{"formula": "Mo1 O3 Y1", "sg": "Pnma, no. 62", "case": "temperature: 300, mass of: Y, mass: 138.9", "xc": "Boltzmann equation in the hybrid HSE06, with Y's mass set to 138.9", "phonon ⟨Γ/ω⟩ at room temperature (HSE06, BTE, modified mass for one element) [%]": 4.40, "proportion of lattice thermal conductivity due to interband phonon tunnelling at room temperature (Boltzmann transport, HSE06, modified mass for one element) [%]": 19.92, "relative contribution of four-phonon processes to the scattering of heat-carrying modes at room temperature, from the HSE06 Boltzmann transport equation with the atomic mass of one element modified [%]": 21.4, "50% heat accumulation mean free path Λ_50 at room temperature from the Boltzmann transport equation (HSE06, mass substitution on one element) [nm]": 6.8}
{"formula": "CuCr₂O₄ (copper chromite)", "sg": "I4₁/amd, no. 141", "case": "temperature: 300, grain: 20, mass of: Cu, mass: 24.0", "xc": "Boltzmann equation in the hybrid HSE06, with Cu's mass set to 24", "phonon ⟨Γ/ω⟩ at room temperature (HSE06, BTE, modified mass for one element) [%]": 2.56, "proportion of lattice thermal conductivity due to interband phonon tunnelling at room temperature (Boltzmann transport, HSE06, modified mass for one element) [%]": 5.94, "relative contribution of four-phonon processes to the scattering of heat-carrying modes at room temperature, from the HSE06 Boltzmann transport equation with the atomic mass of one element modified [%]": 6.5, "50% heat accumulation mean free path Λ_50 at room temperature from the Boltzmann transport equation (HSE06, mass substitution on one element) [nm]": 51.2}
{"formula": "Cu1 Gd1 K1 O3", "sg": "C2/m, no. 12", "case": "temperature: 300, mass of: K, mass: 133.0", "xc": "Boltzmann equation in the hybrid HSE06, with K's mass set to 133", "phonon ⟨Γ/ω⟩ at room temperature (HSE06, BTE, modified mass for one element) [%]": 2.35, "proportion of lattice thermal conductivity due to interband phonon tunnelling at room temperature (Boltzmann transport, HSE06, modified mass for one element) [%]": 7.02, "relative contribution of four-phonon processes to the scattering of heat-carrying modes at room temperature, from the HSE06 Boltzmann transport equation with the atomic mass of one element modified [%]": 9.1, "50% heat accumulation mean free path Λ_50 at room temperature from the Boltzmann transport equation (HSE06, mass substitution on one element) [nm]": 27.2}
{"formula": "CdP4", "sg": "P21/c", "case": "temperature: 300, grain: 20, mass of: Cd, mass: 24.3", "xc": "Boltzmann equation in the hybrid HSE06, with Cd's mass set to 24.3", "phonon ⟨Γ/ω⟩ at room temperature (HSE06, BTE, modified mass for one element) [%]": 9.95}
{"formula": "orthorhombic chromium vanadate", "sg": "Cmcm, no. 63", "case": "temperature: 300, grain: 50, mass of: Cr, mass: 300.0", "xc": "Boltzmann equation in the hybrid HSE06, with Cr's mass set to 300", "phonon ⟨Γ/ω⟩ at room temperature (HSE06, BTE, modified mass for one element) [%]": 1.05, "proportion of lattice thermal conductivity due to interband phonon tunnelling at room temperature (Boltzmann transport, HSE06, modified mass for one element) [%]": 0.58, "relative contribution of four-phonon processes to the scattering of heat-carrying modes at room temperature, from the HSE06 Boltzmann transport equation with the atomic mass of one element modified [%]": 3.0, "50% heat accumulation mean free path Λ_50 at room temperature from the Boltzmann transport equation (HSE06, mass substitution on one element) [nm]": 274.7}
{"formula": "O1 V8", "sg": "P4₂/mnm, no. 136", "case": "temperature: 300, mass of: O, mass: 100.0", "xc": "Boltzmann equation in the hybrid HSE06, with O's mass set to 100", "phonon ⟨Γ/ω⟩ at room temperature (HSE06, BTE, modified mass for one element) [%]": 0.36, "proportion of lattice thermal conductivity due to interband phonon tunnelling at room temperature (Boltzmann transport, HSE06, modified mass for one element) [%]": 2.40, "relative contribution of four-phonon processes to the scattering of heat-carrying modes at room temperature, from the HSE06 Boltzmann transport equation with the atomic mass of one element modified [%]": 5.0, "50% heat accumulation mean free path Λ_50 at room temperature from the Boltzmann transport equation (HSE06, mass substitution on one element) [nm]": 29.8}
{"formula": "F6 Ni1 Pd1", "sg": "R3̄, no. 148", "case": "temperature: 300, grain: 20, mass of: F, mass: 76.0", "xc": "Boltzmann equation in the hybrid HSE06, with F's mass set to 76", "phonon ⟨Γ/ω⟩ at room temperature (HSE06, BTE, modified mass for one element) [%]": 1.98, "proportion of lattice thermal conductivity due to interband phonon tunnelling at room temperature (Boltzmann transport, HSE06, modified mass for one element) [%]": 3.87, "relative contribution of four-phonon processes to the scattering of heat-carrying modes at room temperature, from the HSE06 Boltzmann transport equation with the atomic mass of one element modified [%]": 10.1, "50% heat accumulation mean free path Λ_50 at room temperature from the Boltzmann transport equation (HSE06, mass substitution on one element) [nm]": 47.0}
{"formula": "Ge1 Li2 Mn1 O4", "sg": "Pmn2₁, no. 31", "case": "temperature: 300, mass of: Li, mass: 23.0", "xc": "Boltzmann equation in the hybrid HSE06, with Li's mass set to 23", "phonon ⟨Γ/ω⟩ at room temperature (HSE06, BTE, modified mass for one element) [%]": 1.62, "proportion of lattice thermal conductivity due to interband phonon tunnelling at room temperature (Boltzmann transport, HSE06, modified mass for one element) [%]": 3.35, "relative contribution of four-phonon processes to the scattering of heat-carrying modes at room temperature, from the HSE06 Boltzmann transport equation with the atomic mass of one element modified [%]": 5.0, "50% heat accumulation mean free path Λ_50 at room temperature from the Boltzmann transport equation (HSE06, mass substitution on one element) [nm]": 47.9}